{"formula": "Al4 In1 Sb5", "sg": "#44", "xc": "AK13", "average electron effective mass [m_0]": 0.24}